First-principles data

When PbGe₃ (Cmcm) is calculated with r²SCAN, the ρ is 6.497 g/cm³, the average nearest-neighbor distance ⟨d_NN⟩ is 2.519 Å, the a-axis length is 8.501 Å, the b is 12.11 Å, the c is 4.222 Å and the ⟨d_NN⟩ (Pb site, 4-fold coordination) is 2.720 Å.
When C15 NbCr₂ (Fd-3m) ((001) biaxial strain, ε = +0.5%) is calculated with HSE06, the lowest zone-center optical phonon frequency (negative if imaginary) is 197.1 1/cm.